Computed values

At the DFT (r2SCAN) level, BeCdSi2As4 [I-4] shows an a of 5.598 angstrom, a c of 10.93 angstrom, a density ρ of 4.629 g/cm³ and an avg. NN distance r$_{NN}$ of 2.360 angstrom.